{"formula": "otherwise clean Si(001)-2×1", "case": "reaction SnH2* → SnH* + H* (decomposition of an adsorbed fragment; the group's H moves to a surface Si atom that is bonded to its site) bridging neighbouring atoms of two dimers in one row (Si and Si), 2.36 nm² cell", "xc": "HSE06-D3(BJ)//r2SCAN+rVV10", "remark": "not checked against measurements", "best-site reaction energy to the product, among the sites sampled [eV]": -0.86}
{"formula": "the reaction CH2CHCHCH2* → CH2CHCCH2* + H* on Ir(211)", "xc": "r2SCAN+rVV10//rev-vdW-DF2", "remark": "not checked against measurements", "reaction energy at infinite separation of the adsorbed species [eV]": 0.10}